First-principles data

Task: estimate the r2SCAN meta-GGA result for S solute at the Σ5(210)[001] STGB in fcc Ag (substituting on the most compressed Ag site, one solute atom per 0.75 nm²) (remark: this method missed its lab check).
Answer: segregation energy from a substitutional site in bulk Ag (negative if bound) -0.42 eV